Calculated properties

With r2SCAN+rVV10, we obtain for the reaction H(g) + F* → HF(g) (abstraction by a radical) at a surface Si atom on otherwise H-covered 4H-SiC(11-20) (a neighbouring C bears H, 1.07 nm² cell) a Bader net atomic charge on the reacting Si atom, transition state of 2.67 e, a Bader net atomic charge on the reacting F atom, transition state of -0.81 e and a Bader net atomic charge on the reacting H atom, transition state of 0.32 e.